Calculations on polar orthorhombic (Pca21) HfO2 with Co on 6.25% of the cation sites and compensating vacancies on 3.12% of the O sites (stress-free, one quasi-random Hf30Co2O62 cell, uniform polarization reversal through the tetragonal structure) with r2SCAN+rVV10 yield a volume per cation site (at the transition state) of 32.97 Å³ and a calculated band gap (at the transition state) of 2.33 eV.

With HSE06 (relaxed in HSE06) + transition-state theory with r2SCAN prefactors, we obtain for interstitial H in amorphous InGaZnO4 of low density (5.53 g/cm³) (mean over samples) (remark: a learned potential made the glass; the activation energy is too high, to judge by measurements) an activation energy of the defect's diffusivity (charge +1, 100 to 400 °C) of 1.29 eV.